DFT results

When the boron-beryllium pair (BSi–BeSi) in 4H-SiC (4H polytype, charge 0, spin 1/2, on the hexagonal site of Si and the hexagonal site of Si, about C1 symmetry, nucleus: Si with 4 C at 1.86 to 1.90 Å, 1.86 Å from the atom with the most spin) is calculated with r²SCAN on HSE06 geometries (remark: the cell is far too small for this state), the net spin within the atom's Voronoi cell is 0.000 electrons.

When the magnesium-tungsten pair (MgHf–WHf) in monoclinic HfO2 (P21/c) (charge -2, spin 1, about C1 symmetry, nucleus: Hf with 7 O at 2.06 to 2.25 Å, 3.41 Å from the atom with the most spin) is calculated with DD-PBE0 on HSE06 geometries, the net spin within the atom's Voronoi cell is 0.005 electrons.

When Sn on Si's site next to Te on Si's site in diamond cubic Si (Fd-3m) (charge +1, spin 1/2, about C3v symmetry, nucleus: Si with 4 Si at 2.35 to 2.36 Å, 5.76 Å from the atom with the most spin, mean of 6 alike) is calculated with DD-PBE0 on HSE06 geometries (remark: probably depends on the cell's size), the net spin within the atom's Voronoi cell is 0.006 electrons.

When the oxygen-oxygen pair (OC–OC) in cubic C (Fd-3m) (charge +1, spin 1/2, about Cs symmetry, nucleus: C with 4 C at 1.49 to 1.55 Å, 1.49 Å from the atom with the most spin) is calculated with r²SCAN on HSE06 geometries, the net spin within the atom's Voronoi cell is -0.010 electrons.

When the magnesium-tantalum pair (MgHf–TaHf) in HfZrO4 (Pc) (polar orthorhombic phase, Hf and Zr in alternate (001) planes, charge -2, spin 1/2, about C1 symmetry, nucleus: Ta with 7 O at 2.01 to 2.31 Å, part of the defect and with the most spin) is calculated with DD-PBE0 on HSE06 geometries, the net spin within the atom's Voronoi cell is 0.673 electrons.

We ran PBEsol on HSE06 geometries on the oxygen-sulfur pair (OP–SP) in zinc-blende GaP (charge +1, spin 1/2, about Cs symmetry, nucleus: Ga with 4 P at 2.35 to 2.36 Å, 3.93 Å from the atom with the most spin, mean of 2 alike) (remark: this charge is never the stable one) and found that its net spin within the atom's Voronoi cell is 0.022 electrons.